Calculated properties

PtNiGeSi in P21/m | PBE | atomic volume 14.6 Å³ per atom
monoclinic B4CoFe3 in Pm | r²SCAN+rVV10 | theoretical band-gap energy 0.00 eV